Within r2SCAN+D3(BJ)-ATM, tetragonal Cu2Sc2Ba3O5S2 (space group I4/mmm, No. 139) (uniaxial strain ∥ [001]: -2.25%, transverse dimensions constant) (remark: without LO-TO splitting) is found to have a highest Γ-point phonon frequency of 738 1/cm.
rock salt magnesium selenide (space group Fm-3m, No. 225) (shear strain of +3.6% between the [110] and [001] directions) was studied in PBEsol, where its minimum optical phonon frequency ω_min at the Γ point (imaginary modes negative) equals 189.4 1/cm, its mean κ_lat (T = 300 K) equals 10.48 W m⁻¹ K⁻¹ and its direction-averaged lattice contribution to the thermal conductivity at 300 K with every element isotopically pure equals 10.79 W m⁻¹ K⁻¹.
Within r2SCAN+D3(BJ), trigonal Al2LaB2 (space group P-3m1, No. 164) (using the LaAl2C2 cell parameters) is found to have an electronic DOS in a window of about ±0.2 eV centered on the Fermi energy of 0.380 states/eV per atom.
Within OFR2, cubic Ir3Nb (space group Pm-3m, No. 221) (uniaxially strained by +2% along [111]) is found to have an electronic DOS in a window of about ±0.2 eV centered on the Fermi energy of 0.390 states/eV per atom, a mean magnitude of the group velocity on the Fermi surface of 6.132 10⁵ m/s, a total energy per atom referenced to zero strain of 10.77 meV/atom and a uniaxial tensile stress (negative in compression) of 11.81 GPa.
Within HSE06, tetragonal AlCoGe (space group P4/nmm, No. 129) (under biaxial strain of -1% in the (110) plane) is found to have a minimum optical phonon frequency ω_min at the Γ point (imaginary modes negative) of 145.6 1/cm.
Within OFR2, orthorhombic AgPdSc2 (space group Immm, No. 71) is found to have a calculated band-gap energy of 0.0 eV.
Within LDA, Mg3Zn2S3Se2 (space group R3m) is found to have a hole eff. mass (directional harmonic avg.) of 0.343 mₑ.
monoclinic Al2SSe2 (space group Cc, No. 9) (under biaxial strain of -2% in the (010) plane) was studied in PBEsol, where its minimum optical phonon frequency ω_min at the Γ point (imaginary modes negative) equals 66.94 1/cm, its average ε∞ equals 5.968 and its polarization-averaged long-wavelength refractive index equals 2.443.
Within rSCAN, GaAl2P2Sb (space group I-4m2) (-3.6% uniaxial strain along [001]) is found to have an atomic volume of 23 A^3/atom.
Within HSE06, V3NbN4 (space group Pmm2) is found to have an electronic DOS in a window of about ±0.2 eV centered on the Fermi energy of 0.052 states/eV per atom.
rhombohedral CB4Cl6O (space group R3m, No. 160) (under an applied pressure of 1.5 GPa) was studied in rVV10 (remark: without LO-TO splitting), where its highest Γ-point phonon frequency equals 2118 1/cm.
trigonal SnGa2Ni2 (space group P-3m1, No. 164) (under biaxial strain of -1.5% in the (0001) plane) was studied in r2SCAN (remark: doubtful), where its total energy per atom referenced to zero strain equals 4.738 meV/atom.